Calculated properties

amorphous In-Zn-O with In:Zn = 1:2, O atom (bonded to 2 In and 1 Zn at 1.95 to 2.13 Å), defect-free, quenched sample 1 by DFT (r2SCAN) (remark: such values missed their lab check; a learned potential made the glass) -> ¹⁷O quadrupolar coupling constant C_Q 3.92 MHz, η (EFG) 0.48
amorphous InGaZnO4, O atom (bonded to 3 In and 1 Ga; 3.35 Å from the defect) at interstitial H (charge -1; as a hydroxyl; nearest metals Ga at 2.5 Å, In at 2.7 Å, In at 2.9 Å, In at 2.9 Å and Zn at 3.0 Å) by DFT (r2SCAN) (remark: such values missed their lab check; a learned potential made the glass; it may ionize in a larger cell; metals trap two of the electrons, and in HSE06 such forms are almost never as stable as charge +1; includes a lasting rearrangement of the glass) -> ¹⁷O quadrupolar coupling constant C_Q 1.99 MHz, η (EFG) 0.84
amorphous In-Zn-O with In:Zn = 1:1, O atom (bonded to 2 In and 1 Zn; to 3 In without the defect; 1.48 Å from the defect) at interstitial H (charge -1; as a hydroxyl; nearest metals Zn at 2.5 Å, In at 2.6 Å, In at 2.7 Å, Zn at 2.8 Å and In at 2.8 Å) by LAK on r2SCAN geometries (remark: such values missed their lab check; a learned potential made the glass; it may ionize in a larger cell; metals trap two of the electrons, and in HSE06 such forms are almost never as stable as charge +1; includes a lasting rearrangement of the glass) -> ¹⁷O quadrupolar coupling constant C_Q 3.48 MHz
amorphous Ga-Zn-O with Ga:Zn = 1:2, O atom (bonded to 4 Zn; 3.24 Å from the defect) at an O vacancy (charge 0; the missing O was bonded to 1 Ga and 3 Zn; nearest metals Zn at 1.5 Å, Ga at 1.7 Å, Zn at 2.0 Å, Zn at 3.1 Å and Zn at 3.2 Å) by DFT (r2SCAN) (remark: such values missed their lab check; a learned potential made the glass) -> ¹⁷O quadrupolar coupling constant C_Q 1.89 MHz, η (EFG) 0.67
amorphous InGaZnO_x (In/Ga/Zn molar ratio 3/1/1), O atom (bonded to 4 In at 2.09 to 2.36 Å), defect-free, quenched sample 4 by HSE06 on r2SCAN geometries (remark: such values missed their lab check; a learned potential made the glass) -> ¹⁷O quadrupolar coupling constant C_Q 2.95 MHz
amorphous InGaZnO_x (In/Ga/Zn molar ratio 5/1/3), O atom (bonded to 1 In, 1 Ga and 1 Zn; to 1 In, 1 Ga and 2 Zn without the defect; 2.89 Å from the defect) at an O vacancy (charge +2; the missing O was bonded to 2 In and 2 Zn; nearest metals Zn at 2.3 Å, In at 2.6 Å, Zn at 2.8 Å, In at 2.8 Å and Ga at 3.1 Å) by LAK on r2SCAN geometries (remark: such values missed their lab check; a learned potential made the glass; includes a lasting rearrangement of the glass) -> ¹⁷O quadrupolar coupling constant C_Q 4.23 MHz
amorphous In-Ga-Zn oxide (In:Ga:Zn = 1:1:2), O atom (bonded to 2 In, 1 Ga and 1 Zn; 2.99 Å from the defect) at an O vacancy holding one H (charge -1; as H on metal; the missing O was bonded to 1 In, 1 Ga and 2 Zn; nearest metals In at 1.7 Å, In at 2.1 Å, Zn at 2.2 Å, Ga at 2.7 Å and Zn at 3.2 Å) by HSE06 on r2SCAN geometries (remark: such values missed their lab check; a learned potential made the glass; metals trap two of the electrons, and in HSE06 such forms are almost never as stable as charge +1; includes a lasting rearrangement of the glass) -> ¹⁷O quadrupolar coupling constant C_Q -2.89 MHz
amorphous InGaZnO_x (In/Ga/Zn molar ratio 2/1/1), O atom (bonded to 3 In and 1 Ga at 1.92 to 2.42 Å), defect-free, quenched sample 2 by DFT (r2SCAN) (remark: such values missed their lab check; a learned potential made the glass) -> ¹⁷O quadrupolar coupling constant C_Q 1.36 MHz, η (EFG) 0.85
amorphous InGaZnO_x (In/Ga/Zn molar ratio 5/1/6), O atom (bonded to 1 In and 3 Zn at 1.92 to 2.14 Å), defect-free, quenched sample 2 by LAK on r2SCAN geometries (remark: such values missed their lab check; a learned potential made the glass) -> ¹⁷O quadrupolar coupling constant C_Q -3.08 MHz
amorphous InGaZnO_x (In/Ga/Zn molar ratio 4/1/1), O atom (bonded to 2 In and 1 Ga; 2.89 Å from the defect) at an O vacancy holding two H (charge 0; as two H on metals; the missing O was bonded to 2 In, 1 Ga and 1 Zn; nearest metals Ga at 2.0 Å, In at 2.4 Å, Zn at 2.4 Å, In at 2.5 Å and In at 3.2 Å) by LAK on r2SCAN geometries (remark: such values missed their lab check; a learned potential made the glass) -> ¹⁷O quadrupolar coupling constant C_Q 4.57 MHz
amorphous In-Ga-O with In:Ga = 3:1, O atom (bonded to 3 In and 1 Ga; to 2 In and 1 Ga without the defect; 3.59 Å from the defect) at interstitial H (charge +1; as a hydroxyl; nearest metals Ga at 2.3 Å, In at 2.6 Å, In at 2.8 Å, In at 3.0 Å and In at 3.0 Å) by LAK on r2SCAN geometries (remark: such values missed their lab check; a learned potential made the glass; the sign means little, as η is near 1) -> ¹⁷O quadrupolar coupling constant C_Q 2.52 MHz
amorphous In-Ga-O with In:Ga = 1:5, O atom (bonded to 2 In and 1 Ga; 2.73 Å from the defect) at an O vacancy holding one H (charge -1; as H on metal; the missing O was bonded to 3 Ga; nearest metals Ga at 1.8 Å, Ga at 1.9 Å, Ga at 2.2 Å, Ga at 3.3 Å and Ga at 3.9 Å) by LAK on r2SCAN geometries (remark: such values missed their lab check; a learned potential made the glass; metals trap two of the electrons, and in HSE06 such forms are almost never as stable as charge +1) -> ¹⁷O quadrupolar coupling constant C_Q 5.35 MHz
amorphous InGaZnO_x (In/Ga/Zn molar ratio 2/1/3), O atom (bonded to 1 Ga and 3 Zn; 3.09 Å from the defect) at an O vacancy (charge 0; the missing O was bonded to 2 In, 1 Ga and 1 Zn; nearest metals Ga at 1.7 Å, In at 2.1 Å, In at 2.4 Å, Zn at 2.7 Å and Zn at 2.9 Å) by LAK on r2SCAN geometries (remark: such values missed their lab check; a learned potential made the glass; it may ionize in a larger cell) -> ¹⁷O quadrupolar coupling constant C_Q 1.65 MHz
amorphous In-Ga oxide (In:Ga = 1:1), O atom (bonded to 3 In and 1 Ga at 2.00 to 2.40 Å), defect-free, quenched sample 2 by DFT (r2SCAN) (remark: such values missed their lab check; a learned potential made the glass) -> ¹⁷O quadrupolar coupling constant C_Q 3.11 MHz, η (EFG) 0.82
amorphous Ga-Zn-O with Ga:Zn = 2:1, O atom (bonded to 2 Ga and 1 Zn; 2.96 Å from the defect) at an O vacancy holding one H (charge -1; as H on metal; the missing O was bonded to 3 Ga; nearest metals Ga at 1.9 Å, Ga at 1.9 Å, Ga at 2.3 Å, Zn at 3.2 Å and Ga at 3.3 Å) by LAK on r2SCAN geometries (remark: such values missed their lab check; a learned potential made the glass; metals trap two of the electrons, and in HSE06 such forms are almost never as stable as charge +1) -> ¹⁷O quadrupolar coupling constant C_Q 5.59 MHz
glassy Ga₂O₃, O atom (bonded to 3 Ga; 2.70 Å from the defect) at interstitial H (charge -1; as a hydroxyl; nearest metals Ga at 2.4 Å, Ga at 2.7 Å, Ga at 3.6 Å, Ga at 3.7 Å and Ga at 3.7 Å) by LAK on r2SCAN geometries (remark: such values missed their lab check; a learned potential made the glass; metals trap two of the electrons, and in HSE06 such forms are almost never as stable as charge +1) -> ¹⁷O quadrupolar coupling constant C_Q 3.20 MHz